At the DFT (PBE) level, orthorhombic Zn6B2C3O3 in Pmm2 (pressurized to 12 GPa) shows a cell parameter a of 2.979 Å, a unit-cell edge length b of 6.358 Å, a unit cell dimension c of 7.537 Å, a theoretical density of 5.792 g/cm^3, an avg. NN distance r_NN of 1.739 Å and a minimum first-shell distance around C of 1.419 Å.
At the DFT (PBE) level, HfMoSi2C4 in P3m1 (-2% biaxial strain in the (0001) plane) shows a volume of 12.1 Å³ per atom.